According to r2SCAN, a neutral C-site vacancy in monoclinic Ce$_2$Mo$_2$C$_3$ (C2/m) (C-rich) has a defect formation energy of 1.87 eV. According to r2SCAN, a neutral Ca-site vacancy in sodalite-type Ca$_4$Al$_6$O$_{13}$ (Ca-rich) has a defect formation energy of 10.40 eV. At the r2SCAN level, a neutral Ca-site vacancy in orthorhombic Ca$_{11}$Pt$_4$In$_9$ (Cmmm) (Ca-rich) shows a defect formation energy of 1.81 eV. According to r2SCAN+U, a neutral O vacancy in Sr3MnTiO7 (Cmcm) (O-rich) has a defect formation energy of 3.14 eV. At the r2SCAN+rVV10 level, a neutral O-site vacancy in pyrophyllite dehydroxylate (Al$_2$Si$_4$O$_{11}$) (O-rich) shows a defect formation energy of 5.92 eV. According to r2SCAN, a neutral Ag-site vacancy in tetragonal AgZn$_2$GaSe$_4$ (I$\bar{4}$2m) (Ag-rich) has a defect formation energy of 0.93 eV. According to r2SCAN, a neutral O-site vacancy in rhombohedral Mg$_3$RuO$_6$ (R$\bar{3}$) (O-rich) has a defect formation energy of 0.43 eV. According to r2SCANh, a neutral N-site vacancy in monoclinic Ga$_3$SiCN$_3$ (Pm) (N-rich) has a defect formation energy of 4.38 eV. According to r2SCAN, a neutral O-site vacancy in monoclinic La$_3$Re$_2$O$_{10}$ (C2/m) (O-rich) has a defect formation energy of 3.06 eV. According to r2SCAN, a neutral N-site vacancy in rhombohedral Sc$_3$N$_2$ (R$\bar{3}$m) (N-rich) has a defect formation energy of 4.82 eV. At the r2SCAN+rVV10 level, a neutral Se vacancy in Tl2Pb2Se3 (C2/m) (Se-rich) shows a defect formation energy of 2.09 eV. At the HSE06+D3 level, a neutral Se-site vacancy in monoclinic BiSe$_2$ (C2/m) (Se-rich) shows a defect formation energy of 0.93 eV. According to r2SCAN, a neutral N-site vacancy in orthorhombic Ho$_3$ZrN$_4$ (Cmmm) (N-rich) has a defect formation energy of 4.37 eV. According to r2SCAN, a neutral Pd vacancy in Zr3Pd4 (R-3) (Pd-rich) has a defect formation energy of 1.49 eV. At the r2SCAN level, a neutral O-site vacancy in trigonal BiCo$_2$O$_6$ (P$\bar{3}$1m) (O-rich) shows a defect formation energy of 1.65 eV. At the r2SCAN level, a neutral N-site vacancy in monoclinic Hf$_4$Zr$_3$N$_8$ (C2/m) (N-rich) shows a defect formation energy of 3.83 eV.